Calculated properties

r2SCAN meta-GGA predicts that orthorhombic La2Pt6AlSi (space group Pmmn) has a plasma frequency of 3.33 eV, a root mean square (RMS) electron velocity on the Fermi surface of 4.30 ×10⁵ m/s, a ρ·λ of 20.7 ×10⁻¹⁶ Ω m², a lowest Drude plasma frequency of 2.80 eV, a highest plasma frequency ω_p in any direction of 3.71 eV and a ρλ product along the best axis of 16.4 ×10⁻¹⁶ Ω m².
r2SCAN meta-GGA gives Pt2SnSb (space group P-6m2) an EFG V_zz (Sn) of 6.59 ×10²¹ V/m², a Sn quadrupolar asymmetry parameter η_Q of 0.00, an EFG V_zz (Sb) of 3.16 ×10²¹ V/m², a Sb quadrupolar asymmetry parameter η_Q of 0.00, a modulus of the antimony nuclear quadrupole coupling e²Qq/h of 41.6 MHz and a highest ν_NQR(Sb) of 12.5 MHz.
r2SCAN meta-GGA predicts that hexagonal Sc4AlC2S (space group P-6m2) (remark: metallic, and in good metals electrons carry most of the heat) has a bulk/shear modulus ratio of 1.45, a longitudinal elastic wave velocity (v_l) of 7.90 km s⁻¹, a sound velocity v_T (shear mode) of 4.74 km s⁻¹, an average sound velocity of 5.24 km s⁻¹, a Debye temperature of 611 K and a minimum phonon thermal conductivity of 1.5 W/(m·K).
r2SCAN meta-GGA gives hexagonal TaMoSi (space group P-62m) a plasma frequency of 2.34 eV, a root mean square (RMS) electron velocity on the Fermi surface of 3.23 ×10⁵ m/s, a ρ·λ of 30.5 ×10⁻¹⁶ Ω m², a lowest Drude plasma frequency of 1.84 eV, a highest plasma frequency ω_p in any direction of 3.11 eV and a ρλ product along the best axis of 18.8 ×10⁻¹⁶ Ω m².